First-principles data

[rev-vdW-DF2//r2SCAN+rVV10] initially bare diamond(100), with symmetric dimers (2×1), after adsorbing 4.0 F per nm², reaction F(g) → F(surface), 1.01 nm² cell (remark: r2SCAN+rVV10 missed its lab check on metals; r2SCAN+rVV10's magnetism here may be an artefact): mean reaction energy (from zero up to this coverage) = -4.95 eV
[RPBE//r2SCAN+rVV10] initially unpassivated NiAl(110) with fluorine adsorbed to an areal density of 13.0 atoms/nm², reaction HF(g) → F(surface) + 1/2 H2(g), 0.92 nm² surface cell (remark: r2SCAN+rVV10 missed its lab check; a rebuilt layer, which a real surface needn't reach): mean reaction energy (from zero up to this coverage) = -1.16 eV
[rev-vdW-DF2//r2SCAN+rVV10] initially bare Cu(100), after adsorbing 1.0 Cl per nm², reaction HCl(g) → Cl(surface) + 1/2 H2(g), 1.01 nm² cell (remark: r2SCAN+rVV10 missed its lab check): mean reaction energy (from zero up to this coverage) = -1.21 eV
[rev-vdW-DF2//r2SCAN+rVV10] hydroxylated monoclinic HfO2(-111) surface bearing 2.3 terminal OH/nm² and 2.3 bridging OH/nm², after 1.5 OH/nm² were substituted by Br, reaction OH(surface) + HBr(g) → Br(surface) + H2O(g), 1.31 nm² surface cell (remark: not checked against measurements): mean reaction energy (from zero up to this coverage) = -0.54 eV, mean reaction energy (from 0.8 per nm² up to this coverage) = -0.55 eV
[r2SCAN+rVV10] Si(100)-(2×1), with one OH and one H on each dimer, and every OH on the same side of the row, after replacing 0.8 OH per nm² by Cl, reaction OH(surface) + HCl(g) → Cl(surface) + H2O(g), 1.18 nm² cell (remark: this method missed its lab check on metals): mean reaction energy (from zero up to this coverage) = -0.20 eV
[HSE06//r2SCAN+rVV10] AlN(0001) with every outermost Al singly capped (NH2:NH3 = 3:1), following NH2 → Br ligand exchange at 6.0 nm⁻², reaction NH2(surface) + HBr(g) → Br(surface) + NH3(g), 1.00 nm² surface cell (remark: not checked against measurements; a rebuilt layer, which a real surface needn't reach; the polar slab has an unscreened field): mean reaction energy (from zero up to this coverage) = -0.68 eV, mean reaction energy (from 3.0 per nm² up to this coverage) = -0.43 eV
[r2SCAN+rVV10] OH-terminated β-Ga2O3(010) (5.8 terminal and 5.8 bridging groups per nm²) after exchange of 2.9 OH groups per nm² for bromine, reaction OH(surface) + HBr(g) → Br(surface) + H2O(g), 1.37 nm² surface cell (remark: not checked against measurements): mean reaction energy (from zero up to this coverage) = -0.69 eV, mean reaction energy (from 0.7 per nm² up to this coverage) = -0.68 eV
[RPBE//r2SCAN+rVV10] initially bare TiN(100), after replacing 2.8 N per nm² by 3 Cl each, reaction N(surface) + 3/2 Cl2(g) → 3 Cl(surface) + 1/2 N2(g), 0.71 nm² surface cell (remark: not checked against measurements; a rebuilt layer, which a real surface needn't reach): mean reaction energy (from zero up to this coverage) = -3.84 eV
[HSE06//r2SCAN+rVV10] partially I-substituted Ge(111):H (one H per top Ge atom, 7.2 H nm⁻² exchanged for I), reaction H(surface) + 1/2 I2(g) → I(surface) + 1/2 H2(g), 1.25 nm² surface cell (remark: r2SCAN+rVV10 missed its lab check on metals): mean reaction energy (from zero up to this coverage) = -0.59 eV
[RPBE//r2SCAN+rVV10] initially bare Al(111), after adsorbing 7.3 I per nm², reaction HI(g) → I(surface) + 1/2 H2(g), 0.83 nm² cell (remark: r2SCAN+rVV10 missed its lab check; a rebuilt layer, which a real surface needn't reach): mean reaction energy (from zero up to this coverage) = -0.92 eV
[HSE06//r2SCAN+rVV10] reconstructed, F-bearing fluorinated monoclinic ZrO2(-111) surface with 4.5 HF adsorbed per nm², reaction HF(g) → HF(surface, split or whole), 1.33 nm² surface cell (remark: not checked against measurements; a rebuilt layer, which a real surface needn't reach): mean reaction energy (from zero up to this coverage) = -0.93 eV, mean reaction energy (from 3.0 per nm² up to this coverage) = -1.46 eV
[RPBE//r2SCAN+rVV10] initially bare Ni(110), after adsorbing 11.8 H per nm², reaction 1/2 H2(g) → H(surface), 0.68 nm² cell (remark: r2SCAN+rVV10 missed its lab check; its electronic state is in doubt): mean reaction energy (from zero up to this coverage) = -0.25 eV, mean reaction energy (from 8.8 per nm² up to this coverage) = -0.31 eV
[HSE06//r2SCAN+rVV10] restructured a-SiO2 with OH groups after adsorption of 5.5 HCl molecules per nm², reaction HCl(g) → HCl(surface, split or whole), 1.45 nm² surface cell (remark: not checked against measurements; a rebuilt layer, which a real surface needn't reach; one patch of a glass that a learned potential made): mean reaction energy (from zero up to this coverage) = -0.24 eV, mean reaction energy (from 4.1 per nm² up to this coverage) = 0.06 eV
[r2SCAN+rVV10] initially clean amorphous InGaZnO4 with 3.4 O atoms per nm² each replaced by 2 Br, reaction O(surface) + 2 HBr(g) → 2 Br(surface) + H2O(g), 1.16 nm² surface cell (remark: not checked against measurements; a rebuilt layer, which a real surface needn't reach; one patch of a glass that a learned potential made): mean reaction energy (from zero up to this coverage) = -2.88 eV, mean reaction energy (from 1.7 per nm² up to this coverage) = -2.56 eV
[RPBE//r2SCAN+rVV10] initially clean Mo(110) after adsorption of 3.6 F atoms per nm², reaction F(g) → F(surface), 0.84 nm² surface cell (remark: r2SCAN+rVV10 missed its lab check): mean reaction energy (from zero up to this coverage) = -4.67 eV
[HSE06//r2SCAN+rVV10] initially bare bixbyite In2O3(111), after replacing 6.8 O per nm² by S, reaction O(surface) + H2S(g) → S(surface) + H2O(g), 1.78 nm² surface cell (remark: not checked against measurements): mean reaction energy (from zero up to this coverage) = -0.92 eV, mean reaction energy (from 5.1 per nm² up to this coverage) = -0.34 eV
[RPBE//r2SCAN+rVV10] initially bare Pd(110), after adsorbing 14.0 Cl per nm², reaction 1/2 Cl2(g) → Cl(surface), 0.86 nm² cell (remark: r2SCAN+rVV10 missed its lab check; a rebuilt layer, which a real surface needn't reach; its electronic state is in doubt; r2SCAN+rVV10's magnetism here may be an artefact): mean reaction energy (from zero up to this coverage) = -0.89 eV, mean reaction energy (from 9.3 per nm² up to this coverage) = -0.64 eV
[rev-vdW-DF2//r2SCAN+rVV10] hydroxylated α-Al2O3(0001) (15.3 μ-OH nm⁻²) after F-for-OH substitution at 15.3 nm⁻², reaction OH(surface) + 1/2 F2(g) → F(surface) + 1/2 O2(g) + 1/2 H2(g), 1.37 nm² surface cell (remark: not checked against measurements): mean reaction energy (from zero up to this coverage) = -0.72 eV
[r2SCAN+rVV10] rearranged form of bare C54-TiSi2(001), after adsorbing 3.8 Cl per nm², reaction HCl(g) → Cl(surface) + 1/2 H2(g), 1.57 nm² surface cell (remark: not checked against measurements; a rebuilt layer, which a real surface needn't reach): mean reaction energy (from zero up to this coverage) = -1.83 eV
[HSE06//r2SCAN+rVV10] reconstructed fluorinated wurtzite ZnO(10-10) surface bearing F, after adsorption of 3.0 HF molecules per nm², reaction HF(g) → HF(surface, split or whole), 1.34 nm² surface cell (remark: not checked against measurements; a rebuilt layer, which a real surface needn't reach): mean reaction energy (from zero up to this coverage) = -0.97 eV, mean reaction energy (from 1.5 per nm² up to this coverage) = -0.83 eV
[HSE06//r2SCAN+rVV10] β-Si3N4(0001) terminated by 6.0 NH2 and 6.0 NH per nm², after substitution of 2.0 NH2 per nm² by F, reaction NH2(surface) + HF(g) → F(surface) + NH3(g), 1.50 nm² surface cell (remark: not checked against measurements): mean reaction energy (from zero up to this coverage) = -1.10 eV, mean reaction energy (from 0.7 per nm² up to this coverage) = -1.13 eV
[rev-vdW-DF2//r2SCAN+rVV10] fluorinated (110) face of rutile-phase SnO2 with, per square nanometer, 4.7 terminal and 4.7 bridging fluorine atoms and an additional 6.2 adsorbed HF, reaction HF(g) → HF(surface, split or whole), 1.29 nm² surface cell (remark: not checked against measurements; a rebuilt layer, which a real surface needn't reach; sensitive to the slab's thickness): mean reaction energy (from zero up to this coverage) = -0.51 eV, mean reaction energy (from 4.7 per nm² up to this coverage) = -0.66 eV
[rev-vdW-DF2//r2SCAN+rVV10] initially clean Ru(0001) after adsorption of 4.0 O atoms per nm², reaction O(g) → O(surface), 0.76 nm² surface cell (remark: r2SCAN+rVV10 missed its lab check): mean reaction energy (from zero up to this coverage) = -6.22 eV
[HSE06//r2SCAN+rVV10] a-TiO2(101) (a = anatase), initially bare, with 1.7 O per nm² each replaced by 2 Br, reaction O(surface) + Br2(g) → 2 Br(surface) + 1/2 O2(g), 1.16 nm² surface cell (remark: not checked against measurements): mean reaction energy (from zero up to this coverage) = 0.82 eV
[r2SCAN+rVV10] initially bare Ir(111), after adsorbing 11.8 H per nm², reaction H(g) → H(surface), 0.76 nm² cell (remark: this method missed its lab check): mean reaction energy (from zero up to this coverage) = -2.85 eV
[RPBE//r2SCAN+rVV10] initially unpassivated RuAl(110) with bromine adsorbed to an areal density of 4.0 atoms/nm², reaction HBr(g) → Br(surface) + 1/2 H2(g), 1.00 nm² surface cell (remark: r2SCAN+rVV10 missed its lab check; r2SCAN+rVV10's magnetism here may be an artefact): mean reaction energy (from zero up to this coverage) = -1.19 eV
[r2SCAN+rVV10] 1L MoS2, adsorbed oxygen at an areal density of 8.6 atoms/nm², reaction O(g) → O(surface), 1.40 nm² surface cell (remark: not checked against measurements; a rebuilt layer, which a real surface needn't reach): mean reaction energy (from zero up to this coverage) = -4.03 eV
[r2SCAN+rVV10] initially unpassivated InP(110) with chlorine adsorbed to an areal density of 8.2 atoms/nm², reaction HCl(g) → Cl(surface) + 1/2 H2(g), 1.47 nm² surface cell (remark: this method missed its lab check on metals; a rebuilt layer, which a real surface needn't reach): mean reaction energy (from zero up to this coverage) = -0.85 eV
[RPBE//r2SCAN+rVV10] initially bare MgO(100), after replacing 0.7 O per nm² by 2 Cl each, reaction O(surface) + Cl2(g) → 2 Cl(surface) + 1/2 O2(g), 1.41 nm² cell (remark: not checked against measurements): mean reaction energy (from zero up to this coverage) = 0.12 eV
[r2SCAN+rVV10] Si0.5Ge0.5(100)-2×1 with one H per dimer atom, post-replacement of 1.6 H/nm² with Br, reaction H(surface) + HBr(g) → Br(surface) + H2(g), 1.23 nm² surface cell (remark: this method missed its lab check on metals; one random arrangement of the alloy): mean reaction energy (from zero up to this coverage) = -0.93 eV, mean reaction energy (from 0.8 per nm² up to this coverage) = -0.93 eV